Compound & Space group & Case & Method & Remark & Result & experiment \\
\hline
Fe$_9$Mn$_7$ & Pm-3m & Re atom occupying a Mn lattice site (site 3 of 3), substituted fraction x = 1/14 & TASK & doubtful & mean density of states in a window of roughly ±0.4 eV centred on E$_F$ 1.053 states/eV per atom; spin polarization P close to the Fermi level -35.72 %; net spin magnetic moment per cell 86.68 μB; maximum spin magnetic moment on a single atom 3.256 μB & - \\
AlPd$_2$Sr & Pmmn & - & DFT (PBEsol) & - & mean density of states in a window of roughly ±0.2 eV centred on E$_F$ 0.338 states/eV per atom & - \\
Ga3NP2 & R3 & neutral O interstitial, 24-atom cell & PBEsol0 & - & calculated max. energy gap near E$_F$ 1.256 eV; calculated HOMO-LUMO gap 1.256 eV & - \\
ordered Mg$_{0.5}$Cd$_{0.5}$I$_2$ & P2/m & two-dimensional crystal, thickness of 2 layers & rev-vdW-DF2 & - & electron affinity 4.41 eV & - \\
AlPt$_3$ & I4/mcm & - & DFT-LDA & - & mean density of states in a window of roughly ±0.4 eV centred on E$_F$ 0.509 states/eV per atom & - \\
Sn2PtS6 & C2/m & - & rev-vdW-DF2 & - & electron effective mass 0.44 mₑ & - \\
Hg$_3$Cd$_3$SeTe$_5$ & Cm & - & MACE-MPA-0 (machine-learned potential) & - & Voigt–Reuss–Hill shear modulus 13.00 GPa; Hill-averaged Young's modulus 34.70 GPa; Hill-averaged Poisson ratio 0.335 & - \\
SmFeO3 & Pnma & - & r2SCAN meta-GGA & doubtful: the cells may differ in a second way, such as a distortion that only some of them made, so their differences needn't come from the stated change & magnetic moment 2.00 μ_B/atom & saturation moment per atom 0.0082 μB (orthoferrite, in a saturating field, weak ferromagnetic moment of canted antiferromagnet) \\